Computed values

crystal & space group & system & method & result \\
\hline
Ga1 In2 P3 & Cmc2$_1$ & - & DFT (LDA) & CBM effective mass 0.05 m_e \\
Au1 F6 Fe1 & R$\bar{3}$ & biaxially strained by +1.6% in the (10$\bar{1}$0) plane & MACE-MPA-0 (machine-learned potential) & energy difference ΔE with respect to the unstrained lattice -20.98 meV/atom; average in-plane stress (tensile positive) -0.325 GPa \\
Ge2 Mg1 Nd1 Pt1 & I$\bar{4}$m2 & - & PET-OMat-S (machine-learned potential) & volume per atom 19.8 Å³ per atom \\
Cd2 K2 O1 Se2 & C2/m & - & SevenNet-0 (machine-learned potential) & minimum optical phonon frequency ω$_{min}$ at the Γ point (imaginary modes negative) 57.54 cm^-1 \\
ordered Ga$_{0.2}$Sc$_{0.8}$N & I$\bar{4}$ & - & DFT-PBEsol & CBM effective mass 1.87 m_e \\
Co2Fe3 & C2/m & +2.4% biaxial strain in the (001) plane, other dimensions held & DFT-PBEsol & minimum optical phonon frequency ω$_{min}$ at the Γ point (imaginary modes negative) 145.2 cm^-1 \\
YScN2 & P3m1 & - & DFT-r2SCAN & volume per atom 13.0 Å³ per atom \\
Mn3Sn & P4mm & - & DFT-r2SCAN & net spin moment 0.00 μB/atom \\
ordered AlAs$_{0.5}$Sb$_{0.5}$ & R3m & under uniaxial strain of +1% in the [0001] direction & DFT-PBEsol & energy difference ΔE with respect to the unstrained lattice 0.845 meV/atom; axial stress under uniaxial loading (tensile positive) 1.058 GPa \\
Pt1 Ti1 Zn1 & P4mm & - & DFT-HSE06 & ΔH$_f$ -0.66 eV atom⁻¹ \\
Ag1 Au1 Ba1 Ca1 & Amm2 & - & vdW-DF2 & density of states N(E) averaged over approximately E$_F$ ± 0.2 eV 0.659 states/eV per atom; mean carrier speed at the Fermi energy 4.284 10⁵ m/s \\
Fe1 Ga1 Rh1 Zr1 & F$\bar{4}$3m & biaxially strained by +1.5% in the (001) plane & HSEsol & energy difference ΔE with respect to the unstrained lattice 7.391 meV/atom; average in-plane stress (tensile positive) 5.506 GPa \\
Au1 In1 Pd2 & P4/mmm & - & optPBE-vdW & minimum optical phonon frequency ω$_{min}$ at the Γ point (imaginary modes negative) 88.55 cm^-1 \\
NaRuPb2O6 & R3 & - & MACE-MPA-0 (machine-learned potential) & volume per atom 14.5 Å³ per atom \\
Ag1 Mg1 Zn1 & Imma & - & DFT-r2SCAN & volume per atom 17.4 Å³ per atom \\
Al1 In3 N3 Sb1 & R3m & - & DFT-HSE06 & calculated bandgap energy 0.00 eV \\